Calculated properties

Formula & Space group & System & Functional & Remark & Result \\
\hline
Zr₂N₂O & I4/mmm & - & SevenNet-0 (machine-learned potential) & - & Hill-averaged shear modulus GH 27.46 GPa; VRH Young's modulus 77.02 GPa; maximum zone-centre phonon frequency ω_max of the modelled cell 755.2 cm^-1; Hill-averaged Poisson ratio 0.403; polycrystalline longitudinal sound velocity 6.396 km s⁻¹; polycrystalline transverse sound velocity 2.583 km s⁻¹ \\
barium titanium tin oxide (Ba₃Ti₂SnO₉) & Pmm2 & - & rigid-ion Morse (force field) & doubtful; without LO-TO splitting & highest-frequency Γ mode without LO–TO splitting 706 cm^-1 \\
barium scandium manganese oxide (Ba₂ScMn₃O₇) & Pmmm & - & PBE+U & - & cell length a 3.854 Å; lattice parameter b 4.027 Å; unit-cell parameter c 11.76 Å \\
titanium platinum silicide (TiPtSi) & F4̄3m & - & PBE & - & ε(0) 23.5 \\
ZnSc2S2Se2 & Cmm2 & - & SevenNet-0+D3(BJ) (machine-learned potential) & - & formation energy per atom -1.31 eV atom⁻¹ \\
Cd2Zn3Se4Te & Imm2 & +3% biaxial strain in the (001) plane & PET-OMAD-S+D3(BJ) (machine-learned potential) & - & E_strained − E_unstrained 7.366 meV per atom; average in-plane stress (σxx + σyy)/2 (tensile > 0) 1.546 GPa \\
LaAsTe & Pnma & - & HSE06@PBE & - & calculated band gap 0.44 eV \\
Hf3NbO8 & I-42m & -1.5% uniaxial strain along [001], other dimensions held & PBE & - & E_strained − E_unstrained 2.524 meV per atom; σ_uniaxial (tensile > 0) -4.377 GPa \\